Computed values

crystal & space group & system & method & density of states within about 0.2 eV of the Fermi level [states/eV per atom] \\
\hline
VSe$_2$ (vanadium diselenide) & P-3m1 & isolated sheet, number of layers: 1 & r2SCAN+D3(BJ) & 0.816 \\